Simulation summary

amorphous multicomponent oxide with In, Ga and Zn cations in a mole ratio of 1:3:6, O atom (bonded to 1 Ga and 3 Zn at 1.83 to 2.06 Å), defect-free, quenched sample 7 by DFT (r2SCAN) (remark: such values missed their lab check; a learned potential made the glass) -> C_Q (e²qQ/h) of ¹⁷O 2.83 MHz, asymmetry parameter η of the electric field gradient tensor 0.61
H2 on (CH3)3CN-precovered Mo(321) (3.0 (CH3)3CN/nm²), 1.67 nm² cell by optB88-vdW//rev-vdW-DF2 (remark: the same calculation in rev-vdW-DF2 missed its lab check on clean surfaces; the layer rearranges into a higher form than its reference, and a lower one may exist; an adsorbed state may be short-lived; it may split as it lands; the layer has a lower arrangement that the search missed; the search may have missed a lower arrangement of the layer; the clean surface's cell may differ in width) -> shift in adsorption energy vs. the clean surface (positive if weaker) 0.25 eV
zirconium monocarbide (space group Fm-3m, cubic), Pt diffusion via vacancies, on Zr's site, paired with a vacancy of Zr by DFT (r2SCAN) (remark: not checked against measurements; a lower path may be missing; activation energies built on it missed their lab check) -> barrier to long-range 3D migration 5.55 eV, energy of the highest solute–vacancy exchange transition state above the lowest-energy solute–vacancy pair 4.11 eV
titania (001) surface (space group P4_2/mnm, tetragonal), rutile-type structure, 17.7 Å slab, with a stepped cut in a cell of 4.60 × 9.19 Å, for the O atom 0.01 Å below the outermost atom by DFT (r2SCAN) (remark: may depend on the slab's thickness) -> Bader charge -1.16 e, nearest O–Ti separation 1.857 Å
polar orthorhombic ZrO2 (space group 29) with cation-site Eu at 6.25% and compensating O vacancies on 1.56% of the O sublattice, stress-free, one quasi-random Zr30Eu2O63 cell, single domain, axis 1 the long one and 3 along the polarization as counted from fluorite by r2SCAN+rVV10 (remark: not checked against measurements) -> elastic stiffness constant C11 350 GPa, elastic stiffness constant C22 378 GPa, elastic stiffness constant C33 382 GPa, elastic stiffness constant C23 133 GPa, elastic stiffness constant C13 117 GPa, elastic stiffness constant C12 147 GPa
SrTiO3(001) (tetragonal, TiO2-terminated), bare before adsorption of 2.5 HCl per nm², 1.21 nm² cell by HSE06//r2SCAN+rVV10 -> vacuum level offset between the modified and unmodified surfaces (modified minus unmodified), referenced to the bulk-like region of the slab 1.40 eV
initially clean GaN(10-10) after adsorption of 6.1 Cl atoms per nm², 0.99 nm² cell by HSE06//r2SCAN+rVV10 (remark: a rebuilt layer, which a real surface needn't reach) -> vacuum level offset between the modified and unmodified surfaces (modified minus unmodified), referenced to the bulk-like region of the slab 1.39 eV
clean β-Si3N4(0001) surface, surface N atom (bonded to H and 2 Si; 0.3 Å below the adsorbate-free surface's top heavy atom) beside reacted H2 (split into H (on N) and H (on Si)), coverage 0.67 per nm² by HSE06 ΔSCF on r2SCAN+rVV10 geometries (remark: its lab check passed, but had no case like this; the surface is metastable, as it has a lower form; other products may be lower) -> N 1s binding energy (referenced to the vacuum level of the adsorbate-free surface, calibrated to one measured line) 404.33 eV, E_B(N 1s) − E_B(substrate N 1s) 1.67 eV
wurtzite ZnO (space group P63mc), Co on Zn's site, neutral, 3 unpaired electrons, 1e20 defects/cm³ by HSE06 (partly with r2SCAN force constants) + T-matrix and Boltzmann transport (remark: the same calculation in r2SCAN missed its lab check; leaves out scattering by the defect's spin or reorientation; the change in the bonds probably reaches beyond the atoms calculated; the longest shear waves are probably too slow) -> average mass-only phonon-defect scattering rate at 0.5 THz 0.00011 ns⁻¹, average mass-only phonon-defect scattering rate at 1 THz 0.0016 ns⁻¹
boron monoarsenide (space group F-43m, cubic), cadmium on the boron sublattice at the As-core 90° Shockley partial dislocation, Burgers vector 1/6⟨112⟩, line along ⟨110⟩, glide plane (111), core structure: glide set, with the double-period reconstruction, one defect per 13.5 Å of line by DFT (r2SCAN) -> shortest interatomic distance to Cd at the core in charge state -1 2.44 Å, Loewdin partial charge of the cadmium atom at the dislocation core, for overall defect charge -1 1.30 e, separation between the most favourable binding site and the centre of the dislocation core in charge state -1 3.3 Å, percentage excess in Voronoi volume, in the pristine core, at its preferred site in charge state -1 9.9 %
monolayer MoS2 with 5.7 H per nm² adsorbed, removal of one surface atom as H2S(g), 1.40 nm² cell by HSE06//r2SCAN+rVV10 (remark: not checked against measurements; a rebuilt layer, which a real surface needn't reach; an upper bound) -> E_rem, lowest value among the sites found, any ligands sourced from the surface 0.00 eV
Ga2O3 in the amorphous phase, Ga atom (bonded to 4 O; to 5 O without the defect; 2.24 Å from the defect) at an O vacancy (charge +2; the missing O was bonded to 3 Ga; nearest metals Ga at 2.0 Å, Ga at 2.2 Å, Ga at 2.6 Å, Ga at 3.1 Å and Ga at 3.4 Å) by DFT (r2SCAN) (remark: not checked against measurements; a learned potential made the glass; without the cell's charged background, about 0.2 eV higher per unit of positive charge; with the core hole its sign may differ) -> initial-state Ga 1s binding energy relative to the average for gallium in the defect-free film 0.52 eV, initial-state gallium 1s core-electron binding energy minus that of the same atom without the defect 0.66 eV
CHCHCHC adsorbate on RuSi(110) in the CsCl structure, terminated by both Ru and Si, carrying 14.4 preadsorbed Si per nm², 0.97 nm² cell by r2SCAN+rVV10//rev-vdW-DF2 (remark: the same calculation in rev-vdW-DF2 missed its lab check on clean surfaces; the surface itself rearranges) -> E_form using CH4 gas and H2 gas as references 5.26 eV, shift in adsorption energy vs. the clean surface (positive if weaker) -0.33 eV
cobalt disilicide (space group Fm-3m, cubic), diffusion of interstitial H, no tunneling by r2SCAN+rVV10 + harmonic transition-state theory on rescaled r2SCAN geometries and vibrations (remark: not checked against measurements) -> log₁₀ D (D in m²/s) at 100 °C -9.2, log₁₀ D (D in m²/s) at 400 °C -8.2, log₁₀ D (D in m²/s) at 800 °C -7.8, apparent activation energy of the diffusion coefficient at 400 °C 0.16 eV, log10 of the diffusion pre-exponential factor D_0 (m²/s) at 400 °C -7.0
pristine (110) facet of Cu, ordered monolayer of the phosphonic acid C4H11O3P (R-PO(OH)2 → RPO3H* + ½ H2, R = butyl), 3.19 molecules per nm², 2 per cell by rev-vdW-DF2 (remark: this kind of calculation missed its lab check) -> adlayer thickness from the outermost atom of the uncoated surface to that of the adsorbates, disregarding hydrogen 5.4 Å
TiRu (space group Pm-3m, cubic), Fe diffusion via vacancies, on Ti's site, paired with a vacancy of Ti by DFT (r2SCAN) (remark: this method missed its lab check; an upper bound) -> activation energy of diffusion at a fixed vacancy concentration 2.79 eV